Calculated properties

Task: estimate the r2SCAN+rVV10 result for a free-standing (110) film of 2 cation layers cut from tetragonal (P42/nmc) Hf0.5Zr0.5O2 (indexed on a 3.6 × 3.6 × 5.2 Å cell, Hf and Zr in alternate planes, in-plane lattice relaxed, with areas as cut, bare) (remark: not checked against measurements).
Answer: parent bulk phase energy with the monoclinic (P21/c) bulk set to zero 94.9 meV per cation